Calculated properties

Q: What does DFT-r2SCAN give for BeB$_2$C$_2$ (Pmc2$_1$, orthorhombic)?
A: The volume per atom is 7.9 Å³ per atom.

Task: estimate the DFT-r2SCAN result for WAlKO$_5$ (Cc, monoclinic).
Answer: crystal density 5.14 g/cm^3, energy relative to the most stable decomposition products 75 meV atom⁻¹ and cohesive energy E$_c$ 5.93 eV atom⁻¹

Q: What does vdW-DF-cx give for RhLiH (P4/mmm, tetragonal)?
A: The net magnetic moment μ is 0.00 μ_B/atom.

Q: What does r²SCAN+D4 give for Bi4Cd2O7I2 (P21)?
A: The ε$_s$ is 17.9.

Q: What does DFT-r2SCAN give for Au$_2$LaK$_2$Se$_2$ (R-3m, rhombohedral)?
A: The crystal density is 5.90 g/cm^3, the energy relative to the most stable decomposition products is 53 meV atom⁻¹, the cohesive energy E$_c$ is 3.80 eV atom⁻¹ and the electronic DOS g(E$_F$) is 0.06 per eV per atom.

Task: estimate the DFT-r2SCAN result for PtKP (P-6m2, hexagonal).
Answer: net magnetic moment μ 0.00 μ_B/atom

Task: estimate the DFT-HSE06 result for ordered SrCd$_{0.5}$Zn$_{0.5}$O$_2$ (P2$_1$/m, monoclinic).
Answer: calculated VBM–CBM gap 2.86 eV

Q: What does DFT-r2SCAN give for InAu$_2$Zr$_2$ (P4/mbm, tetragonal)?
A: The formation energy per atom is -0.57 eV atom⁻¹.